Simulation summary

Calculations on tetragonal HgCd2ZnTe4 (space group #111) with r²SCAN yield a hole mass (harmonic mean over directions) of 0.163 m_e and an energy of mixing from ZnHg3Te4 and ZnCd3Te4 in the P-43m structure of 1.532 meV/atom.
With HSEsol, we obtain for a 2D sheet of monoclinic ReTl2Br6 (space group #12) (2 layers) (remark: not the ground state; doubtful) a hole mass (harmonic mean over directions) of 1.276 m_e.
With SCAN+rVV10, we obtain for monoclinic Sr2TeSeV4O16 (space group #12) (remark: doubtful) a hole mass (harmonic mean over directions) of 2.456 m_e.
With LDA, we obtain for a 2D sheet of rhombohedral ZnCaAsCl (space group #166) (1 layer) a hole mass (harmonic mean over directions) of 0.217 m_e.
With HSEsol, we obtain for RbKLiAs (space group P21/m) (remark: doubtful) a hole mass (harmonic mean over directions) of 3.584 m_e.
Calculations on SiP (space group R3m) with HLE17 yield a hole mass (harmonic mean over directions) of 0.544 m_e.
With r²SCAN, we obtain for trigonal Be8SeO7 (space group #156) a hole mass (harmonic mean over directions) of 0.777 m_e, a median energy of the optical transitions of 11.77 eV and an energy of mixing from BeO and BeSe in the P63mc structure of 260.7 meV/atom.
Calculations on orthorhombic ScY2N3 (space group #71) with r²SCAN yield a hole mass (harmonic mean over directions) of 0.379 m_e.